{"formula": "ethanol on bare ZrN(100)", "case": "coverage 0.73 per nm², intact", "xc": "r2SCAN+rVV10", "shortest bond from adsorbate O to surface Zr [angstrom]": 2.40, "shortest H···N hydrogen-bond distance (adsorbate O-H donor) [angstrom]": 2.22, "largest Δd(C-O) on adsorption [angstrom]": 0.017, "largest Δd(O-H) on adsorption [angstrom]": 0.016}
{"formula": "bare Si(001)-2×1", "case": "band of the rock of GeH2 bonded to Ge (mixed with the wag of H bonded to Ge and Si; rock of GeH2 bonded to two Ge; one mode per cell) at the reacting site after the step Ge2H6(g) → Ge2H5* + H* (at the two atoms of one dimer (bare Si and bare Ge)), 2.4 nm² cell", "xc": "r2SCAN+rVV10", "remark": "the product may have lower forms", "proportion of the band due to the named motion [%]": 32}
{"formula": "OH/H-terminated Ge(100)-(2×1) (one of each per dimer, all OH on the same side of the dimer row)", "case": "Xe atom (no bond to the surface) of reacted XeF2 (split into Xe (with no bond to the surface) and 2 × F (on Ge)), coverage 0.78 per nm²", "xc": "r2SCAN ΔSCF on r2SCAN+rVV10 geometries", "remark": "not checked against measurements; other products may be lower", "Xe 3d5/2 core-level shift with respect to Xe bound to 2 F atoms in gaseous XeF₂ [eV]": -4.52, "ΔBE_initial(Xe 3d5/2) vs. Xe bonded to 2 F in XeF₂(g) [eV]": -3.34, "Xe 3d5/2 core-level shift minus its initial-state part, relative to Xe bonded to 2 F in gas-phase XeF₂ [eV]": -1.18}
{"formula": "baddeleyite-type hafnium oxide", "case": "W–Sn complex (W_Hf–Sn_Hf), charge -2, spin 1, about C1 symmetry, nucleus: O with 1 W at 1.99 Å, 1 Hf at 2.04 Å and 1 Sn at 2.28 Å, 1.99 Å from the atom with the most spin", "xc": "DD-PBE0 on HSE06 geometries", "remark": "the sign means little, as η is near 1", "¹⁷O quadrupole coupling constant [MHz]": -2.36}
{"formula": "amorphous InGaZnO4 with 6.9 OH per nm²", "case": "band of the Ga-O stretch of OH bonded to Ga (one mode per cell) at the reacting site before the step O-H* + O-Si(SiCl3)Cl2* → (O)2Si(SiCl3)Cl* + HCl (earlier: Si2Cl6 binds at O-H and loses Cl as HCl; SiCl3 = trichlorosilyl), 1.2 nm² cell", "xc": "r2SCAN+rVV10", "remark": "not checked against measurements; one small patch, and a learned potential made the glass", "infrared intensity I⊥ (per cell, field perpendicular to the surface plane) [km/mol]": 22}
{"formula": "bare (001) surface of C54-TiSi₂", "case": "C atom (bonded to 3 H and C; one of 3 alike) of intact adsorbed SiH3(NiPr2), coverage 0.64 per nm²", "xc": "r2SCAN on r2SCAN+rVV10 geometries", "remark": "the thin slab distorts; the surface is metastable, as it has a lower form; a bond of the surface opens", "C Bader charge (ground state) [e]": -0.05, "CLS_max − CLS_min for C 1s over like atoms (initial state) [eV]": 0.32}
{"formula": "reaction HI* → H* + I* on Rh(111) precovered with 1.9 (MeCp) per nm²", "case": "1.57 nm² cell", "xc": "optB88-vdW//rev-vdW-DF2", "remark": "not checked against measurements; a bond is so stretched that an adsorbate may be little more than its pieces; includes a transfer of charge that depends on the cell, and is probably overstated", "ΔE_rxn (species adsorbed separately) [eV]": -1.86}
{"formula": "Os2Al3", "sg": "I4/mmm", "case": "free-standing 0.44 nm thick (110) film, 2 atomic layers", "xc": "PBEsol on rescaled r2SCAN geometries", "remark": "this method missed its lab check on elements' work functions", "Φ [eV]": 4.64}
{"formula": "Al_4 adsorbed on pristine rutile TiO₂(110)", "case": "lowest form found, unreacted with the surface", "xc": "GGA-PBEsol", "remark": "the same calculation in r2SCAN+rVV10 missed its lab check; an atom lies within the surface; the lowest form lies wholly beneath the top layer; depends on the slab's thickness", "E_form per atom (vs. bulk metal) [eV]": -0.83, "binding energy per atom relative to free atoms (positive = bound) [eV]": 4.64, "energy required to break up into separate 2- and 2-atom clusters on the surface [eV]": -1.61}
{"formula": "zinc-blende SiGe", "sg": "F4̄3m", "case": "vacancy–Sn complex (V_Si–Sn_Ge), an ordered alloy, charge +1, spin 1/2, about Cs symmetry, nucleus: Si with 4 Ge at 2.39 to 2.42 Å, 6.01 Å from the atom with the most spin, mean of 2 alike", "xc": "PBEsol on HSE06 geometries", "remark": "sensitive to the k-mesh; the isotropic part lacks core polarization", "isotropic hyperfine interaction with the ²⁹Si nucleus [MHz]": -3.15, "anisotropic ²⁹Si hyperfine constant b (A∥ = a + 2b) [MHz]": -2.80}
{"formula": "(101)-oriented α-cristobalite SiO₂ with a single-silanol surface concentration of 4.9 × 10¹⁴ cm⁻²", "case": "O atom (in C8H21HfN2O2; bonded to H and C; accepting 2 H bonds from O, donating an H bond to O) of the adsorbed product of the step O-Hf(NEtMe)3* + glycol → O-Hf(NEtMe)2(OCH2CH2OH)* + HNEtMe (earlier: Hf(NEtMe)4 binds at O-H and loses NEtMe as HNEtMe), coverage 0.61 per nm²", "xc": "PBEsol ΔSCF on r2SCAN+rVV10 geometries", "remark": "not checked against measurements; the product may have lower forms", "core-level O 1s binding-energy shift (relative to O bonded to H and C in gaseous glycol, a mean over 2 such atoms) [eV]": 0.18}
{"formula": "amorphous oxide with a metal composition of In:Ga:Zn = 1:1:2", "case": "Ga atom (bonded to 4 O; 3.59 Å from the defect) (the higher in coupling of 2 such) at an O vacancy holding two H (charge 0; as two H on metals; the missing O was bonded to 1 In, 1 Ga and 2 Zn; nearest metals In at 2.1 Å, Zn at 2.1 Å, Zn at 2.1 Å, Ga at 2.5 Å and Zn at 3.4 Å)", "xc": "HSE06 on r2SCAN geometries", "remark": "such values missed their lab check; a learned potential made the glass", "⁷¹Ga C_Q [MHz]": 12.3}
{"formula": "zinc-blende ZnS", "case": "antisite S on the Zn sublattice (S_Zn), in its lowest form at each charge", "xc": "HSE06", "remark": "not checked against measurements", "CTL (+1/0) referenced to the valence band edge, cell volume changed hydrostatically by -1.5% [eV]": 0.696, "CTL (+1/0) referenced to the valence band edge, cell volume changed hydrostatically by +1.5% [eV]": 0.780, "(+1/0) transition level above the valence band maximum under -2% biaxial (001) in-plane strain, for the lowest-energy orientation [eV]": 0.619, "(+1/0) transition level above the valence band maximum under +2% biaxial (001) in-plane strain, for the lowest-energy orientation [eV]": 0.675, "thermodynamic transition level (+1/0) relative to the valence band maximum, uniaxial stress along [110] giving -1% strain, energetically preferred orientation [eV]": 0.677, "thermodynamic transition level (+1/0) relative to the valence band maximum, uniaxial stress along [110] giving +1% strain, energetically preferred orientation [eV]": 0.726}
{"formula": "unsupported 6-cation-layer (010) slab cleaved from ferroelectric o-ZrO₂ (Pca21)", "case": "polar axis c, 2×1 cell, bare, doped with 1 La for Zr and 1 interstitial H per 54 Å² cell, dopants in the second cation layer", "xc": "LDA on r2SCAN+rVV10 geometries", "remark": "the same calculation in r2SCAN+rVV10 missed its lab check; the doped film is only metastable with the dopants in the middle", "segregation energy relative to the film center (negative if favorable) [eV per La]": -0.612}
{"formula": "H-precovered GaN(0001)", "case": "reaction N2H4(g) + H* → N2H3* + H2(g) (exchange with a surface group; the molecule's H atom bonds to the surface group's H atom, and the rest of the molecule stays on the surface) at a surface Ga atom, H on three top atoms in four, 1.05 nm² cell", "xc": "HSE06-D3(BJ)//r2SCAN+rVV10", "remark": "not checked against measurements", "reaction barrier starting from an intermediate, E_act [eV]": 1.87, "transition state energy with respect to the isolated reactants [eV]": -0.44, "reverse barrier from an intermediate [eV]": 1.20}
{"formula": "(2×1) phase of H-covered Ge(001)", "case": "reaction H* + H* → H2(g) (recombinative desorption) at facing atoms of two dimer rows (Ge-H and Sn-H), 2.56 nm² cell", "xc": "transition-state theory on HSE06-D3(BJ)//r2SCAN+rVV10", "remark": "r2SCAN+rVV10 missed its lab check on barriers", "log k (base 10, s⁻¹), 300 °C": -1.7, "log k (base 10, s⁻¹), 400 °C": 0.5, "log k (base 10, s⁻¹), 500 °C": 2.2}